Computed values

VFe2Al (Fm-3m) (-1% biaxial strain in the (001) plane) was studied in GGA-PBEsol (remark: without LO-TO splitting), where its highest optical phonon frequency at Γ equals 401 cm^-1.
CaTiNb₂O₈ (I4̄m2, No. 119) was studied in r²SCAN, where its effective mass of electrons equals 1.21 m0.